Calculated properties

With rev-vdW-DF2//r²SCAN+rVV10, we obtain for tetrakis(dimethylamido)hafnium adsorbed on amorphous InGaZnO4 with 6.9 OH per nm² (1.16 nm² cell) (remark: not checked against measurements; a lower, reacted state exists; one patch of a glass that a learned potential made; the slab has a lower form) a molecular adsorption energy, E(surface + molecule) − E(surface) − E(molecule) of -2.37 eV.
Calculations on the gas-phase reaction Rh(allyl)(CO)2 → Rh(CO)2 + allyl with a collision-limit estimate on ωB97M(2)//PBE0-D3(BJ) (remark: not checked against measurements) yield a common logarithm of an upper bound on the high-pressure-limit rate constant in s⁻¹ at 200 °C of -18.9, a common logarithm of an upper bound on the high-pressure-limit rate constant in s⁻¹ at 300 °C of -12.1 and a common logarithm of an upper bound on the high-pressure-limit rate constant in s⁻¹ at 400 °C of -7.3.
With harmonic transition-state theory on RPBE//rev-vdW-DF2, we obtain for the elementary step *Zn(C2H5) + *IrF6 → *Zn(C2H5)F + *IrF5 on the Ir(111) surface a log10 of the reverse rate coefficient in s⁻¹ per surface site at 300 °C, for unit coverages of the reacting species of 1.1.
With DD-PBE0, we obtain for H interstitial in 3:1:1 (In:Ga:Zn) amorphous In-Ga-Zn oxide (simulation cell of 168 atoms, sample ID 8, Fermi level at the conduction band bottom, energies vs. ½H2) (remark: a learned potential made the glass; the activation energy is too high, to judge by measurements) a formation plus migration energy for long-range diffusion, from the lowest-energy site, charge state +1 of 0.36 eV.
With r²SCAN+rVV10, we obtain for the reaction Si-H + HF → Si-F + H2 of one molecule with one Si-H bond in a-SiN:H with 20 at.% H (Si44N62H26 model) (at one 1.48 Å bond picked for a low transition state, with the attacked Si bonded to H at 1.48, N at 1.69, N at 1.72 and N at 1.78 Å, and the leaving H to 1 Si, in the product) (remark: the glass is a bond-switching model) an interatomic distance from the attacked Si center to the F of the reacting molecule of 1.62 angstrom.
Calculations on the reaction Cu(acac)* + H* → Cu* + Hacac* on Cu(111) (Hacac: acetylacetone (enol), acac: acetylacetonate) with optB88-vdW//rev-vdW-DF2 (remark: this method puts whole depositions too far uphill) yield a ΔE_rxn (species adsorbed separately) of 0.44 eV.
Calculations on initially bare Si0.5Ge0.5(100), with buckled dimers (p(2×2)), after adsorbing 13.1 F per nm² (1.23 nm² cell) with r²SCAN+rVV10 (remark: a rebuilt layer, which a real surface needn't reach; one random arrangement of the alloy; this method missed its lab check on level shifts) yield a vacuum level shift relative to the unmodified surface, referenced to the electrostatic potential deep in the slab of 1.21 eV.
Calculations on Ta substituting for one Mo atom at a depth of 5.0 Å in Si-terminated tetragonal MoSi2(112) with rev-vdW-DF2 (remark: this method missed its lab check on pure metals) yield a ΔE_sub (Ta from Ta(s), Mo to Mo(s)) of 0.51 eV.
With harmonic transition-state theory on r²SCAN+rVV10//rev-vdW-DF2, we obtain for CHC(O)CHC* dissociation into CCHCO* and CH* on Mo(110) (remark: the same calculation in rev-vdW-DF2 missed its lab check on barriers) a 200 °C forward rate constant, log10(k/s⁻¹) of 6.7, a 300 °C forward rate constant, log10(k/s⁻¹) of 7.9, a 400 °C forward rate constant, log10(k/s⁻¹) of 8.7 and a log10 of the reverse rate coefficient in s⁻¹ per surface site at 300 °C, for unit coverages of the reacting species of 1.1.
With a collision-limit estimate on PBE0-D3(BJ), we obtain for the gas-phase reaction Ge(hfac)2 → Ge(hfac) + hfac (hfac: hexafluoroacetylacetonato) (remark: not checked against measurements) a common logarithm of an upper bound on the high-pressure-limit rate constant in s⁻¹ at 200 °C of -13.2, a common logarithm of an upper bound on the high-pressure-limit rate constant in s⁻¹ at 300 °C of -7.2 and a common logarithm of an upper bound on the high-pressure-limit rate constant in s⁻¹ at 400 °C of -3.0.
Calculations on monoclinic HfO2 of space group P21/c doped with Ta at a 12.5% cation-site fraction and N at a 6.25% anion-site fraction (zero external stress, random alloy modelled by one Hf28Ta4O60N4 SQS) with DFT (LDA) yield an average clamped static dielectric constant of 18.9, a minimum principal value of the static relative permittivity tensor at fixed strain of 15.2, a median principal value of the static relative permittivity tensor, constant strain of 20.4 and a largest principal static dielectric constant at fixed strain of 21.0.
Calculations on a neutral Rb atom interacting with a neutral Tc atom in vacuum (most stable electronic state found) with scalar-relativistic r²SCAN yield a ΔE from the lowest to the next-lowest electronic configuration found at R = 0.3 Å of 0.86 eV, a ΔE from the lowest to the next-lowest electronic configuration found at R = 0.4 Å of 0.73 eV, a ΔE from the lowest to the next-lowest electronic configuration found at R = 1 Å of 0.04 eV, a ΔE from the lowest to the next-lowest electronic configuration found at R = 1.1 Å of 0.66 eV, a ΔE from the lowest to the next-lowest electronic configuration found at R = 1.3 Å of 0.42 eV and a ΔE from the lowest to the next-lowest electronic configuration found at R = 1.4 Å of 0.04 eV.
Calculations on interstitial Ta in GaAl7N8 (Cm) (an ordered alloy) with hybrid DFT (HSE06) (remark: a lower state may be missing; spin-orbit coupling matters here, and is left out; less sure for a partly filled d or f shell; a charge may not be stable; the host's gap may be too narrow; this method missed its lab check) yield a transition level ε(3+/2+) measured from the VBM of 2.96 eV, a transition level ε(3+/2+) measured down from the CBM of 2.27 eV, a transition level ε(2+/+) measured from the VBM of 2.97 eV and a transition level ε(2+/+) measured down from the CBM of 2.25 eV.
Calculations on an In atom (bonded to 5 O; 3.94 Å from the defect) at an O vacancy holding two H (charge +2; as one H on metal and a hydroxyl; the missing O was bonded to 1 In and 3 Ga; nearest metals Ga at 1.9 Å, Ga at 2.2 Å, Ga at 2.3 Å, In at 2.5 Å and Ga at 3.6 Å) in amorphous ternary oxide containing indium and gallium in a mole ratio of 1 to 5 with DFT (r2SCAN) (remark: not checked against measurements; a learned potential made the glass; without the cell's charged background, about 0.2 eV higher per unit of positive charge; with the core hole its sign may differ) yield an In 1s binding energy shift without final-state effects, relative to the In average in the defect-free film of -0.01 eV and an initial-state In 1s core-level binding energy shift relative to the same atom in the defect-free structure of 0.27 eV.
With PBE0-D3(BJ)//ωB97X-D3(BJ), we obtain for the gas-phase dissociative ionization e⁻ + GaMe2(OH2) → GaMe(OH2) + CH3⁺ + 2 e⁻ (remark: not checked against measurements) a thermodynamic energy threshold E_thr at 0 K of 11.53 eV.
Calculations on an In atom (bonded to 5 O; 3.76 Å from the defect) at interstitial H (charge +1; as a hydroxyl; nearest metals In at 2.6 Å, In at 2.6 Å, In at 2.7 Å, In at 3.1 Å and In at 3.3 Å) in a-In–Ga–Zn–O with cation ratio In:Ga:Zn = 3:1:2 with HSE06 on r²SCAN geometries (remark: such values missed their lab check, which had only other elements; a learned potential made the glass; the sign means little, as η is near 1) yield a C_Q(¹¹⁵In) of -122 MHz.
With rev-vdW-DF2//r²SCAN+rVV10, we obtain for the reaction O-H* + MoO2Cl2 → O-MoO2Cl* + HCl at a full inhibitor layer of tris(dimethylamino)(methyl)silane (bound by SiMe(NMe2)3 + H* → SiC5H15N2* + C2H7N; 1.8 per nm²) on amorphous Al2O3 with 7.2×10¹⁴ OH/cm² (1.11 nm² supercell) (remark: not checked against measurements; one patch of a glass that a learned potential made; other bonds change too; the slab has a lower form) an apparent barrier (transition state vs. separated reactants) of 0.13 eV, an E_a from the adsorbed state of 1.17 eV, a reaction energy to the adsorbed products, relative to the separated reactants of -0.26 eV and a reaction energy to the fully separated products, referenced to the separated reactants of 0.00 eV.
With scalar-relativistic r²SCAN, we obtain for a neutral Sc atom interacting with a neutral Rb atom in vacuum (unrestricted formalism, lowest electronic state obtained) a net unpaired electron count at an internuclear distance of 2.2 Å of 2, a net unpaired electron count at an internuclear distance of 2.4 Å of 2, a net unpaired electron count at an internuclear distance of 2.6 Å of 2, a net unpaired electron count at an internuclear distance of 2.8 Å of 2 and a net unpaired electron count at an internuclear distance of 3 Å of 2.
Calculations on gaseous Ir(hfac) (name: (hexafluoroacetylacetonato)iridium) with binary-encounter-Bethe (BEB) theory on Hartree-Fock orbitals with an ωB97M-V threshold (remark: not checked against measurements; Hartree-Fock's electronic state may differ from DFT's) yield a Maxwellian-averaged ionization rate coefficient at an electron temperature of 2 eV of 6.9e-16 m³/s, a Maxwellian-averaged ionization rate coefficient at an electron temperature of 3 eV of 4.3e-15 m³/s, a Maxwellian-averaged ionization rate coefficient at an electron temperature of 5 eV of 2.4e-14 m³/s and a Maxwellian-averaged ionization rate coefficient at an electron temperature of 10 eV of 1.2e-13 m³/s.
With DFT (r2SCAN), we obtain for an H atom (of a hydroxyl; nearest O at 0.976 and 2.18 Å; its O has Zn at 2.02 Å (which has 5 O), Zn at 2.08 Å (4 O), In at 2.41 Å (3 O)) at interstitial H (charge -1; as a hydroxyl; nearest metals Zn at 2.4 Å, Zn at 2.4 Å, In at 2.6 Å, Zn at 2.7 Å and Zn at 2.7 Å) in a-In–Ga–Zn–O with cation ratio In:Ga:Zn = 1:3:6 (remark: such values missed their lab check, which had only other elements; a learned potential made the glass; metals trap two of the electrons, and in HSE06 such forms are almost never as stable as charge +1) a C_Q(²H) of 0.267 MHz and an electric-field-gradient (EFG) asymmetry η of 0.03.
With r²SCAN + Boltzmann transport with a constant relaxation time, we obtain for ZrCuSiP (P4/nmm) (at the r2SCAN equilibrium geometry) (remark: this method missed its lab check on Hall coefficients for a constant mean free path; a component's sign depends on the scattering that is assumed; so anisotropic that a polycrystal's value can lie far from the mean) an ordinary low-field Hall coefficient R_H for B ∥ a at 295 K (negative for electrons) of -8.73 ×10⁻¹⁰ m³/C, a low-field ordinary Hall coefficient R_H at 295 K for B ∥ c of 3.44 ×10⁻¹⁰ m³/C and a directionally averaged low-field Hall coefficient R_0 at T = 295 K of -4.68 ×10⁻¹⁰ m³/C.
Calculations on a C atom (in C8H12HfNO2; bonded to H and 2 O) of the adsorbed product of the step O-Hf(C5H5)(NMe2)2* + HCOOH → O-Hf(C5H5)(NMe2)(O2CH)* + HNMe2 (earlier: HfCp(NMe2)3 binds at O-H and loses NMe2 as HNMe2) on silanol-terminated SiO2 (α-cristobalite, (101) face) with 4.9 single ≡Si–OH sites per nm² (surface coverage 0.61 nm⁻²) with r²SCAN on r²SCAN+rVV10 geometries (remark: the product may have lower forms; less sure, as electrons probably drifted into a level that the hole pulls down) yield a Bader charge on C in the core-hole state, including the charge of the hole of 0.45 e and a Bader electron gain ΔN of the adsorbate in response to core ionization (overestimates the transferred charge) of 0.11.
With LC-ωPBE-D3(BJ)/SMD//B3LYP-D4, we obtain for the aqueous cleavage of the Ga-As bond of Ga(OH)2(H2O)-AsH2 (a cluster model of GaAs) by HBr (3 further explicit waters, etchant at 1 mol/L, its parts already together, a path on which the metal first binds the new group) (remark: this method missed its lab check; in ωB97M-V/SMD it lies below a neighboring minimum, so is no barrier from that side; includes the metal's uptake of water; the metal may hold too few waters) a free energy of the third transition state (Ga-As bond breaking) with respect to the isolated reactants at 25 °C of -16.1 kJ/mol.
With rev-vdW-DF2, we obtain for subsurface H_i beneath Al/Sc-terminated Al3Sc(111) (adsorbate density 10.3 H nm⁻² (9/cell), lowest-energy position of the weakest-bound atom for depths from 2.15 to 4.3 Å, remaining adsorbates on the surface) (remark: this method missed its lab check on pure metals) an energy with respect to surface-adsorbed H of 0.67 eV.
Calculations on gaseous CuBr (name: copper monobromide) with ωB97X-D3(BJ) yield a zero-point vibrational energy (ZPVE) of 0.019 eV and a harmonic vibrational frequency of 305 cm⁻¹.
Calculations on a cell of 16 MgO formula units in the NaCl structure with 1 Sr substituting for Mg (stress-free, space group Im-3m, pseudocubic axes a ≤ b ≤ c, single domain at 0 K and fixed strain) with r²SCAN+rVV10 with PBEsol's Born charges and ε∞ (remark: this method missed its lab check; r2SCAN+rVV10 misses the rise in permittivity seen in real (Be,Mg)O films) yield an orientationally averaged static dielectric constant of 12.2, a static dielectric constant along a of 12.2, an ε_b(0) of 12.2 and a static dielectric constant along c of 12.2.
Calculations on an O atom (bonded to Ru) of intact adsorbed RuO4 on amorphous Si3N4 bearing 4.3 NH2 groups and 4.3 NH groups per square nanometer (surface coverage 0.86 nm⁻²) with r²SCAN+rVV10 (remark: one small patch, and a learned potential made the glass; the surface is metastable, as it has a lower form; a bond of the surface opens) yield an O–Ru bond length of 1.74 angstrom and a vertical position with respect to the top non-H surface atom prior to adsorption of 1.8 angstrom.
Calculations on the gas-phase dissociative electron attachment e⁻ + Mg(OH)(OEt) → Mg(OH)⁻ + OEt with ωB97M-V//ωB97X-D3(BJ) (remark: not checked against measurements; a structure keeps a stray imaginary mode) yield a thermodynamic energy threshold E_thr at 0 K of 2.84 eV.
Calculations on the reaction Ni(tmeda)Cl2* + AlI3* → Ni(tmeda)Cl* + AlClI3* on Al/Ni-terminated NiAl(110) (tmeda: tetramethylethylenediamine) with rev-vdW-DF2 (remark: this method puts whole depositions too far uphill; an adsorbate has partly split) yield a ΔE_rxn (species adsorbed separately) of -1.44 eV.
With PBEsol ΔSCF on HSE06 geometries, we obtain for an O atom (bonded to 2 Si at 1.63 to 1.64 Å with an angle of 145°; 4.1 Å from the defect's centre; 0.1 Å into the Si from the interface) at a Si dangling bond (backed by three Si) (charge +1; 1.0 Å into the Si from the interface) in a stack of HfSiO4 on Si(001) (remark: atoms' shifts narrowly missed their lab check; one small model of the interface; a final state kept from drawing electrons into an empty level) an O 1s binding energy shift with respect to the same atom without the defect of 0.33 eV, a ΔE_B^initial(O 1s) vs. the same atom without the defect of 0.36 eV and a final-state (screening) contribution to the O 1s binding energy shift relative to the same atom in the defect-free structure of -0.03 eV.
With r²SCAN+rVV10, we obtain for the reaction In (adatom) + Al (top layer) → In (top layer) + Al (adatom) (an adatom's exchange into the top layer) on clean AlN (11-20) (1.07 nm² surface cell) a zero-point correction to the activation barrier (from an intermediate) of -0.07 eV and a difference in zero-point energy between products and reactants (products minus reactants) of -0.03 eV.
With ωB97M-V//ωB97X-D3(BJ), we obtain for the gas-phase dissociation GeCl2(OEt)⁺ → GeCl2⁺ + OEt (remark: not checked against measurements; a structure keeps a stray imaginary mode) a dissociation energy at 0 K of 3.81 eV.